amorphous InGaZnO4 of low density (4.75 g/cm³), O atom (bonded to 1 In and 2 Ga; 2.65 Å from the defect) at an O vacancy holding one H (charge +1; as H on metal; the missing O was bonded to 2 Ga and 1 Zn; nearest metals Ga at 1.7 Å, Ga at 1.9 Å, Zn at 2.3 Å, Ga at 3.6 Å and In at 3.8 Å) by HSE06 on r2SCAN geometries (remark: such values missed their lab check; a learned potential made the glass) -> ¹⁷O quadrupolar coupling constant C_Q 5.12 MHz